Crystal  Case  Functional  Remark  E_incorp (negative if energetically favourable) [eV]
clean (110)-oriented GaAs surface  reaction Te (adatom) + As (top layer) → Te (top layer) + As (adatom) (incorporation of an adatom), 1.35 nm² supercell  r²SCAN+rVV10  not checked against measurements  0.12